DFT results

the gas-phase ligand-exchange reaction Ti(CH$_{3}$)Cl$_{3}$ + SiCl$_{4}$ → TiCl$_{4}$ + SiCl$_{3}$CH$_{3}$ was studied in r2SCAN-D4//ωB97X-D3(BJ) (remark: not checked against measurements), where its activation enthalpy at 298 K (from separated reactants, singlet path) equals 137.9 kJ/mol.
An ordered monolayer of the carboxylic acid C5H10O2 (R-COOH → RCOO* + ½ H2, R = butyl) on (111) face of bare palladium (3.81 molecules per square nanometre, with 1 in the computational cell) was studied in BEEF-vdW on rev-vdW-DF2 geometries (remark: not checked against measurements; r2SCAN+rVV10's magnetism here may be an artefact), where its reaction energy per molecule (from the uncoated surface and the gas, negative if favourable) equals -0.13 eV and its work function of the uncoated surface equals 5.47 eV.